DFT results

compound, symmetry, case, theory, remark, Tr(Δρ_0)/(3c) (c → 0) [μΩ cm per at.%]
copper dialuminide, "I4/mcm, no. 140", N at an interstitial site paired with a missing Al atom, RPBE + defect scattering theory, not checked against measurements, 14.5
Os2Al3, "I4/mmm, no. 139", "O at a vacancy of Os near Os on Al's site, replacing one 4e Al atom", RPBE + defect scattering theory, not checked against measurements; spin-orbit coupling would change it, 80.1